Formula & Case & Theory & Remark & Result \\
\hline
amorphous InGaZnO4 & O atom (neighbours Ga at 1.86 Å (which has 3 O), Ga at 1.86 Å (4 O), In at 2.33 Å (5 O), Zn at 2.45 Å (5 O); 2.56 Å from the defect) at an O vacancy (charge +1; the missing O was bonded to 2 In and 1 Ga; nearest metals In at 1.7 Å, Ga at 1.9 Å, In at 2.3 Å, Ga at 3.7 Å and Ga at 3.7 Å) & r²SCAN & a learned potential made the glass; this form is never the stable one in HSE06 & spin-up minus spin-down s-electron count in the atomic PAW sphere 0.006 electrons; p-orbital spin population in the atom's PAW sphere 0.045 electrons \\
amorphous ternary oxide containing gallium and zinc in a mole ratio of 5 to 1 & Ga atom (neighbours O at 1.88, 1.88, 2.03 and 2.06 Å; nearest metal Ga at 2.85 Å; 2.18 Å from the defect) with the most spin in its sphere at an O vacancy holding two H (charge +1; as one H on metal and a hydroxyl; the missing O was bonded to 3 Ga; nearest metals Ga at 1.8 Å, Ga at 1.9 Å, Ga at 2.3 Å, Zn at 2.8 Å and Ga at 3.0 Å) & HSE06 on r²SCAN geometries & a learned potential made the glass; this form is never the stable one in HSE06 & spin-up minus spin-down s-electron count in the atomic PAW sphere 0.155 electrons; p-orbital spin population in the atom's PAW sphere 0.110 electrons; d spin density integrated over the atom's PAW sphere 0.009 electrons \\